First-principles data

MoF5 adsorbed on Mo(110) with a precoverage of 10.7 CO nm⁻², 1.12 nm² cell | rev-vdW-DF2 | net Bader charge on the adsorbate -0.25 e | work function change on adsorption -0.06 eV | highest harmonic wavenumber of the adsorbate 691 cm-1
Ru(EtCp)2 adsorbed on fluorinated rutile TiO2(110), with 5.2 terminal F and 5.2 bridging F per nm², coverage 0.87 per nm², intact | r2SCAN+rVV10 (remark: the gap nearly closes, so it's sensitive to the cell and method; the surface is metastable, as it has a lower form) | net Bader charge on the adsorbate 0.72 e | vacuum level shift on adsorption -2.47 eV | magnitude of the adsorbate's Hirshfeld spin moment 0.71 μB
atomically adsorbed iodine on N(CH3)2-covered Mo3Si(110) (Si-terminated, initial N(CH3)2 coverage 3.7/nm²), 1.35 nm² cell | rev-vdW-DF2 (remark: the search may have missed a lower arrangement of the layer) | net Bader charge on the adsorbate -0.46 e | work function change on adsorption 0.53 eV | highest harmonic wavenumber of the adsorbate 103 cm-1
N2H4 adsorbed on Ru(0001) precovered with 1.3 dmpd per nm², 1.59 nm² cell, dmpd: 2,4-dimethylpentadienyl | rev-vdW-DF2 | net Bader charge on the adsorbate 0.12 e | work function change on adsorption -0.55 eV | highest harmonic wavenumber of the adsorbate 3337 cm-1
InMe3 adsorbed on amorphous Si3N4 with 4.3 F and 4.3 NH per nm², coverage 0.86 per nm², intact | r2SCAN+rVV10 (remark: one small patch, and a learned potential made the glass; the surface is metastable, as it has a lower form) | net Bader charge on the adsorbate -0.03 e | vacuum level shift on adsorption 0.29 eV
Hf(HN(CH3)2)(N(CH3)2)(NH2) adsorbed on Hf/N-terminated HfN(100) | rev-vdW-DF2 | net Bader charge on the adsorbate -0.22 e | work function change on adsorption (one adsorbate per 1.03 nm²) -1.00 eV | highest harmonic wavenumber of the adsorbate 3372 cm-1
BCl3 adsorbed on bare α-Al2O3(1-102), coverage 0.82 per nm², intact | r2SCAN+rVV10 | net Bader charge on the adsorbate -0.04 e | vacuum level shift on adsorption 0.44 eV
SiCl4/CoSi2(111) (Si-terminated) with 3.4 EtCp/nm² preadsorbed, 1.49 nm² cell | rev-vdW-DF2 (remark: the layer has a lower arrangement that the search missed) | net Bader charge on the adsorbate 0.00 e | work function change on adsorption 0.03 eV | highest harmonic wavenumber of the adsorbate 588 cm-1
NiCl adsorbed on (110)-oriented, Al/Ni-terminated NiAl after prior adsorption of 5.3 C2H5 per nm², 0.94 nm² cell | rev-vdW-DF2 (remark: an adsorbed state may be short-lived; the layer has a lower arrangement that the search missed) | net Bader charge on the adsorbate -0.72 e | work function change on adsorption -0.09 eV | highest harmonic wavenumber of the adsorbate 289 cm-1
Ir(cyclo[CCH2CH2CHCHCH2CH2CH])(MeCp) adsorbed on Ir(111) precovered with 3.7 N per nm², 1.61 nm² cell | rev-vdW-DF2 (remark: an adsorbate's ring lies on the surface, and has nearly left its metal) | net Bader charge on the adsorbate 0.21 e | work function change on adsorption -1.38 eV | highest harmonic wavenumber of the adsorbate 3081 cm-1
HBr on the bare Ge(111) (2×2) adatom–rest-atom surface, coverage 0.60 per nm², intact | r2SCAN+rVV10 (remark: at best metastable, as a reacted form is lower in r2SCAN+rVV10) | net Bader charge on the adsorbate -0.16 e | vacuum level shift on adsorption 0.29 eV
atomic Pt adsorbed on Si-terminated PtSi(011) (axes b < a < c) precovered with 15.8 Si per nm², 1.58 nm² cell | rev-vdW-DF2 (remark: the surface itself rearranges; the search may have missed a lower arrangement of the layer) | net Bader charge on the adsorbate -1.16 e | work function change on adsorption 0.03 eV | highest harmonic wavenumber of the adsorbate 124 cm-1